optB86b-vdW predicts that orthorhombic SnSeTe (No. 71) (at a pressure of 4.5 GPa) has a density of states within about 0.2 eV of the Fermi level of 0.303 states/eV per atom.
r²SCAN predicts that monoclinic YbHOSe (No. 11) has a bulk modulus of 74 GPa.